Computed values

With r²SCAN, we obtain for strontium yttrium silicide (SrYSi4) [I-4m2] a ΔHf of -0.5 eV/atom. Calculations on CaNi3Al2 [P6/mmm] with r²SCAN+rVV10 yield a ΔHf of -0.5 eV/atom.